First-principles data

| Compound | Case | Functional | Remark | Segregation energy from its most stable form, off the lattice sites beside an empty Co site, in bulk CoSi2 (negative if bound) (most stable site) [eV] |
|---|---|---|---|---|
| Zr on the Co site at the CSL interface between Si-terminated CoSi2(111) and Ta-terminated TaN(0001) in the WC structure | one impurity atom per 0.86 nm², near-coincidence match of 7:12 surface cells, in-plane rotation 10.9°, misfit accommodated by straining TaN -2.2% and -2.2% | PBEsol | not checked against measurements; an idealized interface, with no sites tried inside the TaN | -2.16 |